Simulation summary

Within HSE06, Pd3HgO6 [Cmmm, #65] is found to have a calculated band gap of 1.2 eV.
GaAl2BAs4 [P3m1] was studied in HSE06, where its calculated band gap equals 0.7 eV.